DFT results

A neutral N vacancy in TiMoN2 (space group P63/mmc) (N-rich) was studied in DFT-r2SCAN, where its formation energy E_f equals 0.65 eV.
A neutral nitrogen vacancy defect in La2SiN3 (space group Cmce) (N-rich) was studied in DFT-r2SCAN, where its formation energy E_f equals 3.59 eV.
Within DFT-r2SCAN, a neutral magnesium vacancy defect in Mg6Ag3Cd (space group P2_1/m) (Mg-rich) is found to have a formation energy E_f of 0.24 eV.
A neutral nitrogen vacancy defect in 2H-AlN (N-rich) was studied in DFT-r2SCAN, where its formation energy E_f equals 6.65 eV.
Within DFT-r2SCAN, a neutral selenium vacancy defect in BiAl2Se4 (space group P4/nnc) (Se-rich) is found to have a formation energy E_f of 3.30 eV.
A neutral barium vacancy defect in Ba2Sn (space group Pnma) (Ba-rich) was studied in r2SCAN+rVV10, where its formation energy E_f equals 2.16 eV.
Within DFT-r2SCAN, a neutral nitrogen vacancy defect in Cr3GaN (space group P-4m2) (N-rich) is found to have a formation energy E_f of 2.36 eV.
Within DFT-r2SCAN, a neutral oxygen vacancy defect in Ba2Hf3O8 (space group C2/m) (O-rich) is found to have a formation energy E_f of 6.81 eV.
A neutral oxygen vacancy defect in LiAlTiO4 (space group Imma) (O-rich) was studied in DFT-r2SCAN, where its formation energy E_f equals 6.13 eV.
Within r2SCAN+rVV10, a neutral Ga vacancy in AgCdGaTe3 (space group Cc) (Ga-rich) is found to have a formation energy E_f of 2.30 eV.
A neutral Li vacancy in Li3MnO3 (space group P42/mnm) (Li-rich) was studied in DFT-r2SCAN, where its formation energy E_f equals 3.88 eV.
Within DFT-r2SCAN, a neutral indium vacancy defect in Gd3InSi (space group Cmmm) (In-rich) is found to have a formation energy E_f of 1.96 eV.
Within DFT-r2SCAN, a neutral silicon vacancy defect in Mg6SiO8 (space group Fm-3m) (Si-rich) is found to have a formation energy E_f of 13.82 eV.
Within DFT-r2SCAN, a neutral terbium vacancy defect in Tb2Ir2In (space group C2/c) (Tb-rich) is found to have a formation energy E_f of 3.45 eV.
A neutral N vacancy in CsNbN2 (space group Fd-3m) (N-rich) was studied in DFT-r2SCAN, where its formation energy E_f equals 3.63 eV.
A neutral selenium vacancy defect in Ag2CdSiTe2Se2 (space group Fmm2) (Se-rich) was studied in r2SCAN+rVV10, where its formation energy E_f equals 2.12 eV.
Within DFT-r2SCAN, a neutral indium vacancy defect in Li2AgIn (space group F-43m) (In-rich) is found to have a formation energy E_f of 1.38 eV.
A neutral oxygen vacancy defect in LuScO3 (space group P6_3cm) (O-rich) was studied in DFT-r2SCAN, where its formation energy E_f equals 6.68 eV.
Within DFT-r2SCAN, a neutral tin vacancy defect in SrPtSn (space group Pnma) (Sn-rich) is found to have a formation energy E_f of 1.77 eV.
Within r2SCAN+U, a neutral O vacancy in Mg2CoV2O8 (space group Cmce) (O-rich) is found to have a formation energy E_f of 4.96 eV.
A neutral nitrogen vacancy defect in Sr2ZnN2 (space group I4/mmm) (N-rich) was studied in DFT-r2SCAN, where its formation energy E_f equals 1.88 eV.
Within r2SCAN+rVV10, a neutral bismuth vacancy defect in Cs2BiSb2 (space group Fmmm) (Bi-rich) is found to have a formation energy E_f of 0.63 eV.
Within DFT-r2SCAN, a neutral calcium vacancy defect in SrCa3Pt (space group Cmmm) (Ca-rich) is found to have a formation energy E_f of 0.64 eV.
A neutral sulfur vacancy defect in In3AsS3 (space group Cm) (S-rich) was studied in DFT-r2SCAN, where its formation energy E_f equals 1.14 eV.
A neutral aluminum vacancy defect in ZrPdAl (space group Amm2) (Al-rich) was studied in DFT-PBEsol, where its formation energy E_f equals 2.77 eV.
Within DFT-r2SCAN, a neutral germanium vacancy defect in Mg2Ge3O8 (space group C2/m) (Ge-rich) is found to have a formation energy E_f of 9.91 eV.
A neutral selenium vacancy defect in Mg3CdSe4 (space group P-43m) (Se-rich) was studied in r2SCAN+rVV10, where its formation energy E_f equals 3.85 eV.
A neutral silver vacancy defect in stephanite (Ag5SbS4) (Ag-rich) was studied in r2SCAN+rVV10, where its formation energy E_f equals 0.48 eV.
Within DFT-r2SCAN, a neutral K vacancy in K3AuTe (space group Cmcm) (K-rich) is found to have a formation energy E_f of 2.63 eV.
Within r2SCAN+rVV10, a neutral tellurium vacancy defect in hexagonal Bi2Ge2Te5 (Te-rich) is found to have a formation energy E_f of 1.57 eV.
Within DFT-r2SCAN, a neutral oxygen vacancy defect in ZrSnO4 (space group Cmmm) (O-rich) is found to have a formation energy E_f of 4.82 eV.
Within r2SCAN+rVV10, a neutral magnesium vacancy defect in Mg2HgSe3 (space group Cmc2_1) (Mg-rich) is found to have a formation energy E_f of 4.87 eV.